Simulation summary

barium palladium platinum telluride Ba4PdPt3Te4 (C2); PBEsol; mean bond length at the Pd site for 3-fold coordination 2.656 Å; mean bond length at the Pt site for 3-fold coordination 2.659 Å